Calculated properties

Calculations on Al3P2N [P3m1] with PET-OMAD-S (machine-learned potential) yield a ΔHf of -0.6 eV atom⁻¹. Calculations on trigonal Pt2Ga3 intermetallic [No. 164] with PET-OMAD-S (machine-learned potential) yield a ΔHf of -0.6 eV atom⁻¹. Calculations on In2AlAs2Sb [I-4m2] with PET-MAD-S 1.6 (machine-learned potential) yield a ΔHf of -0.4 eV atom⁻¹. Calculations on tetragonal WIr2Al intermetallic [No. 123] with PBEsol yield a ΔHf of -0.6 eV atom⁻¹. With WC, we obtain for TiRuCN [P3m1] a ΔHf of -0.4 eV atom⁻¹. With SevenNet-0 (machine-learned potential), we obtain for rhombohedral LiO3Br [No. 160] a ΔHf of -0.6 eV atom⁻¹. Experiment gives LiO3Br (phase not stated) a formation enthalpy of -356.4 kJ/mol (single crystal, 298 K). With LDA, we obtain for tetragonal SnPb2S2Se [No. 139] (remark: doubtful: it includes the strain energy of another functional's geometry) a ΔHf of -0.5 eV atom⁻¹. Calculations on CdSe [Fm-3m] with MS2 (remark: doubtful: it includes the strain energy of another functional's geometry) yield a ΔHf of -0.5 eV atom⁻¹. In the lab, CdSe (hexagonal, P63mc) shows a formation enthalpy of -144.8 kJ/mol (298 K).